Simulation summary

At the HSE06 level, a neutral Mg vacancy (next to 10 Mg and 2 Zr) in Mg14ZrNi (space group P-6m2) (32-atom cell) shows a N(E) within ~0.4 eV of E_F of 0.382 states/eV per atom.
At the r²SCAN level, a lanthanum dopant on a barium site in MgZn2-type BaMg2 (site fraction 1/12) shows a N(E) within ~0.4 eV of E_F of 0.789 states/eV per atom.
At the GGA-PBEsol level, Mg2YPd4Al (space group R-3m) shows a N(E) within ~0.4 eV of E_F of 0.396 states/eV per atom.
According to GGA-PBEsol, a neutral interstitial oxygen atom in HgSb2 (space group P-3m1) (27 atoms/cell) has a N(E) within ~0.4 eV of E_F of 0.345 states/eV per atom.
At the LDA level, a neutral Sr vacancy in SrMg2In6 (space group Immm) (36-atom cell) shows a N(E) within ~0.4 eV of E_F of 0.391 states/eV per atom.
At the vdW-DF2 level, FeGa4In (space group I4/mcm) shows a N(E) within ~0.4 eV of E_F of 0.682 states/eV per atom, a spin polarization near E_F of -38.02 % and a largest single-site spin moment (m_max) of 1.889 Bohr magnetons.
According to GGA-PBEsol, a neutral vacant fluorine site in Ba2CuF2O2 (space group I4/mmm) (35 atoms/cell) has a N(E) within ~0.4 eV of E_F of 0.092 states/eV per atom.
At the HSE06 level, a neutral N interstitial in Mg4ZrNb3N8 (space group R-3m) (32-atom cell) shows a N(E) within ~0.4 eV of E_F of 0.200 states/eV per atom.
According to r²SCAN, Nb substituting for Ta in MgTa2Pd9 (space group P4/mmm) (1 in 8) has a N(E) within ~0.4 eV of E_F of 0.477 states/eV per atom.
At the optB88-vdW level, a zinc dopant on an indium site (next to 2 In and 10 Ir) in In3Ir5 (space group Cmmm) (16.7% Zn doping) shows a N(E) within ~0.4 eV of E_F of 0.987 states/eV per atom.
According to HSE06, Ag9In2Zn (space group P4/mmm) has a N(E) within ~0.4 eV of E_F of 0.254 states/eV per atom.
At the r²SCAN level, Ga7FeN (space group I4mm) shows a N(E) within ~0.4 eV of E_F of 0.419 states/eV per atom, a spin polarization near E_F of -27.94 % and a largest single-site spin moment (m_max) of 2.935 Bohr magnetons.